Crystal; Symmetry; System; Functional; Remark; Result
perovskite-type NaTaO₃; -; film with +2% biaxial strain in the (111) plane, P21/c symmetry, pseudocubic frame with a ≤ b ≤ c, single-domain state at constant strain and 0 K; LDA; "the same calculation in r2SCAN+rVV10 missed its lab check; the soft mode is very sensitive to the pseudopotentials"; "smallest principal value of the zero-frequency dielectric tensor 125; middle eigenvalue of the static dielectric tensor 192; highest principal value of the static permittivity tensor 238"
H₂PO₄⁻-mediated Si–O bond scission in the SiO₂ model cluster Si(OSiH₃)₂(OH)-OH in water; -; 1 M etchant, 3 more waters treated explicitly, associative channel; ωB97M-V/SMD//B3LYP-D4; this method missed its lab check; "activation free energy at 25 °C (largest rise from the reactants or any earlier minimum) 47.0 kJ/mol; common logarithm of the transition-state theory (TST) rate per bond per second in 1 molar etchant at 25 °C 4.6; log10 of the bimolecular Eyring rate constant per bond (L mol⁻¹ s⁻¹, 25 °C, dilute limit) 4.6"
O₂ on a GaAs(110) slab terminated by one OH per top Ga atom and one H per top As atom; -; not dissociated, surface concentration 0.74E14 cm-2; r²SCAN+rVV10; "the surface is metastable, as it has a lower form; a bond of the surface opens"; "net QTAIM charge of the adsorbate -1.35 e; vacuum-level change caused by the adsorbate -0.06 eV; size of the Hirshfeld-partitioned spin moment on the adsorbed species 0.00 μ_B"
the gas-phase dissociative ionization e⁻ + Fe(OAc)3 → Fe(OAc)2 + OAc⁺ (rearranged) + 2 e⁻; -; -; B2GP-PLYP-D3(BJ)//ωB97X-D3(BJ); not checked against measurements; thermochemical onset at 0 K 10.38 eV
sapphire (aluminum oxide); -; substitutional N on the O site adjacent to substitutional Ca on the Al site, charge -1, spin 1/2, about C1 symmetry, nucleus: Al with 1 N at 1.86 Å and 5 O at 1.87 to 2.01 Å, 1.86 Å from the atom with the most spin; r²SCAN on HSE06 geometries; -; "²⁷Al quadrupolar coupling constant -9.28 MHz; N↑ − N↓ in the atom's Voronoi cell -0.002 electrons"
TiSi₂O₆ with an amorphous structure; -; one H2O molecule, most stable site in a single supercell, center 2.46 Å from the nearest unperturbed host atom, shortest guest–host distance d(H–O) = 2.10 Å, static; r²SCAN+rVV10; "a learned potential made the glass; bonds of the glass change"; "maximum guest harmonic frequency in the frozen-host approximation 3730 cm^-1; 2nd highest guest harmonic frequency in the frozen-host approximation 3650 cm^-1; 3rd highest harmonic vibrational wavenumber of the guest in the rigid glass 1580 cm^-1; rigid-host harmonic frequency ω of guest mode 4 (in descending order of frequency) 610 cm^-1; rigid-host harmonic frequency ω of guest mode 5 (in descending order of frequency) 480 cm^-1; rigid-host harmonic frequency ω of guest mode 6 (in descending order of frequency) 420 cm^-1"
reaction Al(C₂H₅)₃F* → Al(C₂H₅)₃* + F* on Al-terminated D023-ZrAl₃(110); -; -; harmonic transition-state theory on optB88-vdW//rev-vdW-DF2; "the same calculation in rev-vdW-DF2 missed its lab check on barriers; further bonds break past the saddle"; "log₁₀ of the forward rate constant kf (s⁻¹) at 200 °C 4.2; log₁₀ of the forward rate constant kf (s⁻¹) at 300 °C 5.8; log₁₀ of the forward rate constant kf (s⁻¹) at 400 °C 7.0; 300 °C reverse rate constant per site at unit coverages, log10(k/s⁻¹) 8.1"
amorphous indium zinc oxide with an atomic In:Zn ratio of 1:5; -; "O atom (bonded to 1 In and 3 Zn; 3.17 Å from the defect) at interstitial H (charge +1; as a hydroxyl; nearest metals Zn at 2.3 Å, Zn at 2.4 Å, Zn at 2.8 Å, Zn at 2.8 Å and Zn at 2.8 Å)"; LAK on r²SCAN geometries; "such values missed their lab check; a learned potential made the glass"; C_Q (e²qQ/h) of ¹⁷O -1.52 MHz
the aqueous cleavage of the Sc-N bond of ScF2(H2O)-NHSc(OH)2(H2O) (a cluster model of ScN) by HCl; -; 3 further explicit waters, etchant at 1 mol/L, its parts already together, a path on which the metal first binds the new group; PBE0-D3(BJ)/SMD//B3LYP-D4; "this method missed its lab check; includes the metal's uptake of water; the metal may hold too few waters; forms with a further bridge, which can be much lower, were left out"; "Gibbs energy change ΔG for forming the prereaction complex from the separated reactants at 25 °C -108.4 kJ/mol; ΔG‡(TS1) vs. separated reactants (Sc–Cl formation, 25 °C) -83.4 kJ/mol; relative free energy of the pre-cleavage intermediate carrying a new non-aqua ligand on the metal (25 °C, sum of isolated reactants set to zero) -108.1 kJ/mol; G(TS2) − G(separated reactants) for Sc–N bond breaking with H transfer at 25 °C -58.3 kJ/mol; ΔG of the product complex vs. separated reactants (25 °C) -166.9 kJ/mol"
a single Co adatom on Ta(110) with Ga in a quarter of its top layer; -; -; transition-state theory on RPBE with r²SCAN+rVV10's prefactor; "not checked against measurements; the added element's arrangement is assumed; the prefactor is assumed, and may be tenfold off"; "rate constant kex(25 °C) per path for exchange with a surface atom 430 s⁻¹; rate constant kex(100 °C) per path for exchange with a surface atom 49000 s⁻¹; rate constant kex(250 °C) per path for exchange with a surface atom 1.1e+07 s⁻¹; rate constant kex(400 °C) per path for exchange with a surface atom 2.1e+08 s⁻¹"
O diffusion along the Σ5 (001) twist grain boundary in bcc W; -; -; RPBE; the same calculation in r2SCAN missed its lab check; "energy of O in the substitutional position above its ground-state configuration there 1.02 eV; energy of the O interstitial relative to the lowest-energy O configuration there 0.00 eV"
(111)-oriented TiN with one NH on every N site of the next growth layer; -; "Ga atom (in C2H6Ga; bonded to 2 C, and to 2 N of the surface) of the adsorbed product of the step N-H* + GaMe3 → N-GaMe2* + CH4, coverage = 1.08/nm2"; RPBE ΔSCF on r²SCAN+rVV10 geometries; "not checked against measurements; an idealized termination; the product may have lower forms; the hole is probably overscreened in this small cell"; work-function-corrected Ga 2p3/2 core-level shift relative to Ga bonded to 3 C in gaseous GaMe3 (adsorbate-free surface Φ added) -3.66 eV
bare Si0.5Ge0.5(100), with buckled dimers (p(2×2)); -; "surface Ge atom (bonded to Si and 3 Ge, and to W of the adsorbate; 1.7 Å below the adsorbate-free surface's top heavy atom) beside reacted WF6 (split into F5W (on Ge and Si) and F (on Si)), coverage 0.82 per nm²"; r²SCAN on r²SCAN+rVV10 geometries; "one random arrangement of the alloy; other products may be lower"; atoms-in-molecules (AIM) charge on Ge in the ground state -0.28 e
the transition state for diffusion of S into the Pd(111) surface; -; 1.7 S atoms/nm², between its most stable site up to 2.15 Å deep and that 2.15 to 4.3 Å deep; rev-vdW-DF2; the saddle leads to a state with a displaced host atom; "S height above the topmost atoms of the clean surface -1.10 Å; shortest S–Pd distance 2.24 Å; Bader net atomic charge Q(S) -0.02 e"
tungsten disilicide (WSi₂); No. 139; off-stoichiometric, +0.2 at.% W; PBEsol + transition-state theory with r²SCAN vibrations; "the same calculation in r2SCAN missed its lab check on diffusion in compounds; may not be converged with the cell's size; a lower path may exist"; "in-plane (basal) diffusion activation energy Q of W at 300 °C (net atomic transport, not tracer) 1.21 eV; log10 D of W (D in cm²/s, net transport, not tracer) at 100 °C, perpendicular to the c axis -21.3; log10 D of W (D in cm²/s, net transport, not tracer) at 300 °C, perpendicular to the c axis -15.6; log10 D of W (D in cm²/s, net transport, not tracer) at 400 °C, perpendicular to the c axis -14.0"
monoclinic zirconium dioxide; -; substitutional Mg on the Zr site adjacent to substitutional C on the O site, charge 0, spin 1, on the O site with 3 Zr at a mean 2.09 Å, about C1 symmetry, nucleus: Mg with 6 O at 2.00 to 2.34 Å and 1 C at 2.40 Å, part of the defect, 2.4 Å from the atom with the most spin; PBEsol on HSE06 geometries; the sign means little, as η is near 1; ²⁵Mg nuclear quadrupole coupling constant -3.45 MHz
reaction Ru(CH2CHCHCH2)(PhEt)(g) → Ru(s) + cyclo[C(CHCH2)CHCHCHCHCH](g) + 2 C2H4(g); -; PhEt: ethylbenzene; rev-vdW-DF2; this method missed its lab check, putting depositions too far uphill; "reaction energy (electronic) 0.53 eV; thermodynamic driving force as ΔG of reaction at 200 °C, each gas at 1 bar -1.29 eV; thermodynamic driving force as ΔG of reaction at 300 °C, each gas at 1 bar -1.64 eV; thermodynamic driving force as ΔG of reaction at 400 °C, each gas at 1 bar -1.99 eV"
c-silicon; -; substitutional Ga adjacent to substitutional B, spin magnetic moments of 1 and 0 μB in charge states -1 and -2, respectively; HISS; "the pair isn't bound at some charges; this method missed its lab check"; "(-/2-) charge transition level above the VBM 0.62 eV; (-/2-) charge transition level below the CBM 0.80 eV"
MoP; P-6m2; dissolved Mn, rich limits set by the pure elements or spontaneous vacancies, ignoring other compounds; PBEsol on r²SCAN geometries; not checked against measurements; "activation energy for interstitial diffusion at equilibrium under Mo-rich conditions, referenced to the most stable site 4.17 eV; activation energy for interstitial diffusion at equilibrium under P-rich conditions, referenced to the most stable site 5.69 eV"
layered hexagonal (held flat) AlN with Ca on 16.7% of the cation sites and Ge on 16.7% of the cation sites; -; stress-free, one quasi-random Al32Ca8Ge8N48 cell; PBEsol; not checked against measurements; "unit-cell dimension a 3.412 Å; cell length c 4.332 Å"
gas-phase oxidative addition of SiHCl₃ to RhH(CO)₃ to form RhH₂(SiCl₃)(CO)₃; -; -; ωB97X-D3(BJ); -; "distance in the product between the formerly bonded Si and H atoms 2.40 Å; MBO(Si···H) for the cleaved bond in the product 0.10; length of the newly formed Rh–Si bond in the product 2.31 Å; Mayer bond order of the product's new rhodium–silicon bond 0.88; length of the newly formed Rh–H bond in the product 1.58 Å; Mayer bond order of the product's new rhodium–hydrogen bond 0.79"
gaseous NMe; -; name: methylnitrogen; binary-encounter-Bethe (BEB) theory on G0W0 levels//ωB97X-D3(BJ); not checked against measurements; "total electron-impact ionization cross section at 12 eV 0.0564 Å²; total electron-impact ionization cross section at 15 eV 0.396 Å²; total electron-impact ionization cross section at 20 eV 1.36 Å²; total electron-impact ionization cross section at 30 eV 2.97 Å²; total electron-impact ionization cross section at 50 eV 4.41 Å²; total electron-impact ionization cross section at 70 eV 4.78 Å²"
gas-phase dissociative ionization e⁻ + GeH3(OSiMe3) → GeH2(OSiMe3)⁺ + H + 2 e⁻; -; -; CCSD(T)//ωB97X-D3(BJ); not checked against measurements; thermochemical onset at 0 K 10.58 eV
hydrogen interstitial (H_i) in amorphous In-Zn oxide with In:Zn = 2:1; -; simulation cell of 168 atoms, sample ID 5; r²SCAN + transition-state theory; "a learned potential made the glass; the activation energy is too high, to judge by measurements"; log10 of the diffusion pre-exponential factor D0 in cm²/s, charge state +1, 100 to 400 °C -1.1